Simulation summary

Compound & System & Functional & Remark & Result \\
\hline
Ta at the Σ19 (116)[1-10] symmetric tilt grain boundary in bcc Mo & one impurity atom per 0.61 nm² & GGA-PBEsol & the same calculation in r2SCAN missed its lab check & solute segregation energy to the lowest-energy site from a substitutional site in bulk Mo (negative if bound) -0.25 eV \\
Ti at the coincidence-site interface joining Mo(001) to TiN(001) & one impurity atom per 0.79 nm², near-coincidence match of 8:9 surface cells, in-plane rotation 45°, misfit accommodated by straining TiN -0.7% and -0.7% & RPBE & not checked against measurements; an idealized interface, with no sites tried inside the TiN & solute segregation energy to the lowest-energy site from a substitutional site in bulk Mo (negative if bound) -0.26 eV \\
Mo(110)/bcc-Ta(110) (coincidence interface, interfacial solute: W) & substituting on the most open Mo site, one solute atom per 0.63 nm², matched at 9:8 surface cells, rotated by 19.5°, Ta strained by 1.1% and 1.1% & r²SCAN & not checked against measurements; an idealized interface, with no sites tried inside the Ta; an atom of the conductor has entered the other material & impurity segregation energy with respect to the substitutional position in bulk Mo (negative = attractive) 0.23 eV \\